Computed values

When SrNiIn (Pnma) is calculated with DFT-r2SCAN, the average DOS within approximately ±0.4 eV of the Fermi level is 0.642 states/eV per atom.

When CoPd3Au2Sn8 (Pm) is calculated with DFT-r2SCAN, the average DOS within approximately ±0.4 eV of the Fermi level is 0.384 states/eV per atom.